Within r²SCAN, Au_{i} in c-silicon (lowest-energy structure taken separately for each charge) is found to have a lowest principal value of the elastic dipole (positive if it expands the crystal) (charge +1, Fermi level at the valence band top) of 9.1 eV, a middle principal value of the elastic dipole (positive if it expands the crystal) (charge +1, Fermi level at the valence band top) of 12.4 eV and a highest principal value of the elastic dipole (positive if it expands the crystal) (charge +1, Fermi level at the valence band top) of 12.4 eV. An O atom (bonded to 3 In at 2.04 to 2.18 Å) in amorphous InGaO_x (In/Ga = 1/1) (melt-quench model no. 2, without defects) was studied in r2SCAN with semicore states (remark: such values missed their lab check; a learned potential made the glass; the sign means little, as η is near 1), where its quadrupole coupling C_Q of ¹⁷O equals 5.28 MHz. Within RPBE ΔSCF on r2SCAN+rVV10 geometries, a C atom (in C2H6FSi; bonded to 3 H and Si; one of 2 alike) of reacted SiMe3F (split into C2H6FSi (on Ru) and CH3 (on Ru)) on clean (110)-oriented RuAl surface (at a coverage of 1.00/nm²) (remark: not checked against measurements; other products may be lower) is found to have a core-level C 1s binding-energy shift (relative to C bonded to 3 H and Si in gaseous SiMe3F, after adding the adsorbate-free surface's work function) of -1.79 eV. Within r²SCAN, an O atom (bonded to 4 In; to 3 In without the defect; 2.69 Å from the defect) at an O vacancy holding one H (charge -1; as H on metal; the missing O was bonded to 3 In; nearest metals In at 1.7 Å, In at 2.1 Å, In at 2.3 Å, Ga at 3.0 Å and Zn at 3.1 Å) in a-InGaZnO (In:Ga:Zn = 4:2:3) (remark: such values missed their lab check; a learned potential made the glass; it may ionize in a larger cell; metals trap two of the electrons, and in HSE06 such forms are almost never as stable as charge +1) is found to have a quadrupole coupling C_Q of ¹⁷O of -1.97 MHz and a field-gradient asymmetry η of 0.89. the gas-phase reaction WO2I2 + SiH4 → WO2HI + SiH3I was studied in PBE0-D3(BJ) (remark: not checked against measurements), where its activation enthalpy at 298 K (one step, from separated reactants) equals 99.1 kJ/mol and its activation entropy at 298 K and 1 bar (one step, from separated reactants) equals -138 J/(mol K). the gas-phase dissociative electron attachment e⁻ + SiH2(vinyl) → SiH2⁻ + C2H3 was studied in ωB97M-V//ωB97X-D3(BJ) (remark: not checked against measurements), where its thermochemical threshold energy at 0 K equals 2.11 eV. Within harmonic transition-state theory on RPBE//rev-vdW-DF2, AlH2F* → AlHF* + H* on W(110) (remark: no saddle, as the path falls straight to the products) is found to have a log10 of the forward rate constant in s⁻¹ (200 °C) of 13.0, a log10 of the forward rate constant in s⁻¹ (300 °C) of 13.0, a log10 of the forward rate constant in s⁻¹ (400 °C) of 13.0, a log10 of the backward rate constant in s⁻¹ (300 °C, per site at unit coverages) of 11.5 and a log10 of the reaction probability per collision from the gas (300 °C) of 0.0. the reaction Mo(CH2CHCH2)Cp(CO)2* → Mo(CH2CHCH2)Cp(CO)* + CO* on Mo(110) precovered with 4.6 O per nm² (1.75 nm² cell) was studied in harmonic transition-state theory on RPBE//rev-vdW-DF2 (remark: may be too fast, as any rise to the separated fragments isn't counted), where its log10 of the forward rate constant in s⁻¹ (200 °C) equals 11.2, its log10 of the forward rate constant in s⁻¹ (300 °C) equals 11.5, its log10 of the forward rate constant in s⁻¹ (400 °C) equals 11.7 and its log10 of the reaction probability per collision from the gas (300 °C, if the layer doesn't block it) equals 0.0.